Computed values

Crystal & Space group & System & Theory & Remark & Result \\
\hline
ZrO$_{2}$($\bar{1}$11) (monoclinic, clean surface) & - & O atom (bonded to O, and to 2 Zr of the surface) of intact adsorbed O3, coverage 0.75 per nm² & HSE06 ΔSCF on r2SCAN+rVV10 geometries & not checked against measurements; less sure, as electrons probably drifted into a level that the hole pulls down & O 1s core-level shift (CLS) from O bonded to O in the free O$_{3}$ molecule -4.64 eV \\
amorphous SiO$_{2}$ surface with F at an areal density of 4.1 atoms/nm² & - & O atom (bonded to P, and to Si of the surface) of intact adsorbed BuPO3H2, coverage 0.69 per nm² & PBEsol ΔSCF on r2SCAN+rVV10 geometries & not checked against measurements; one small patch, and a learned potential made the glass; the surface is metastable, as it has a lower form & core-level O 1s binding-energy shift (relative to O bonded to P in gaseous BuPO3H2) 2.48 eV \\
h-BN & P6$_{3}$/mmc, #194 & O on the N site complexed with C on the N site, at the measured lattice, charge 0, atom: O with 3 B at 1.45 to 1.54 Å, part of the defect & HSE06 ΔSCF on r2SCAN geometries & such values missed their lab check & O 1s core-level shift with respect to O_N in the +1 charge state -1.45 eV \\
monoclinic HfO$_{2}$ & P2$_{1}$/c, #14 & W on the Hf site complexed with Lu on the Hf site, charge +1, atom: O with 1 W at 1.86 Å, 1 Hf at 2.19 Å and 1 Lu at 2.35 Å, 1.9 Å from the defect & r2SCAN ΔSCF & such values missed their lab check & oxygen 1s core-electron binding energy minus its value at the same site in the defect-free lattice 0.85 eV; O 1s binding energy minus its site-averaged value in the defect-free lattice 0.60 eV; initial-state contribution to the O 1s core-level shift relative to the same site in the perfect crystal 1.27 eV; final-state term of the O 1s CLS (referenced to the equivalent site in the defect-free bulk) -0.42 eV \\
hydroxylated hexagonal La2O3(0001), with 10.0 OH per nm² & - & surface O atom (bonded to 2 La, and to Al of the adsorbate; accepting an H bond from O; 0.4 Å below the adsorbate-free surface's top heavy atom) beside the adsorbed product of the step O-H* + O-AlMe2* → (O)2AlMe* + CH4 (earlier: AlMe3 monomer binds at O-H and loses Me as CH4), coverage 0.83 per nm² & HSE06 ΔSCF on r2SCAN+rVV10 geometries & its lab check passed, but had no case like this; one of several forms of this termination; the surface is metastable, as it has a lower form; the substrate's O line converged slowly; the product may have lower forms; a little less sure, as it converged slowly & O 1s BE shift from the substrate signal 0.51 eV \\
a-Ga-Zn-O (cation ratio Ga:Zn = 1:2) & - & O atom (neighbours Ga at 1.86 Å (which has 4 O), Zn at 2.01 Å (3 O), Zn at 2.05 Å (4 O), Zn at 2.15 Å (4 O); 2.57 Å from the defect) at an O vacancy with one H 3.9 Å away (charge -1; as H on metal; the missing O was bonded to 1 Ga and 3 Zn; the metals nearest to the vacant site are Zn at 1.5 Å, Zn at 1.6 Å, Zn at 1.8 Å, Zn at 2.0 Å and Zn at 3.3 Å) & LAK ΔSCF on r2SCAN geometries & not checked against measurements; a learned potential made the glass; metals trap two of the electrons, and in HSE06 such forms are almost never as stable as charge +1; without the cell's charged background, about 0.2 eV higher per unit of positive charge & O 1s XPS binding energy shift vs. the mean over O atoms in the defect-free film 0.14 eV \\
amorphous InGaZnO_x (In/Ga/Zn molar ratio 3/2/1) & - & O atom (of a hydroxyl; neighbours Ga at 1.89 Å (which has 4 O), In at 2.22 Å (6 O); H at 0.970 Å; 0.97 Å from the defect) at an O vacancy holding two H (charge +2; as one H on metal and a hydroxyl; the missing O was bonded to 1 In, 1 Ga and 1 Zn; nearest metals Zn at 1.9 Å, Ga at 1.9 Å, In at 2.3 Å, Ga at 3.3 Å and In at 3.7 Å) & r2SCAN ΔSCF & a learned potential made the glass; without the cell's charged background, about 0.2 eV higher per unit of positive charge & O 1s XPS binding energy shift vs. the mean over O atoms in the defect-free film 1.92 eV \\
HfO$_{2}$-on-SiO$_{2}$ dielectric stack on the (001) surface of silicon & - & O atom (bonded to 1 Si at 1.66 Å and 2 Hf at 2.11 to 2.28 Å; 4.7 Å from the defect's centre; 0.4 Å into the amorphous SiO2 from the SiO2/HfO2 interface nearest the channel's upper face) at an O vacancy (charge 0; 0.5 Å into the amorphous SiO2 from the SiO2/HfO2 interface nearest the channel's upper face) in a stack & PBEsol ΔSCF on HSE06 geometries & atoms' shifts narrowly missed their lab check; one small model of the interface; a final state kept from drawing electrons into an empty level; without the defect, a final state kept from drawing electrons into an empty level & O 1s chemical shift relative to the same atom in the absence of the defect 1.13 eV; O 1s ΔBE, initial-state part (with defect minus without, same atom) 1.23 eV; ΔE$_{B}$^final(O 1s), screening term only, vs. the same atom without the defect -0.10 eV \\